Calculated properties

TM run on Cs2 F6 Li1 Rh1 in P-3m1, no. 164 finished: cell volume per atom = 16.5 Å3/atom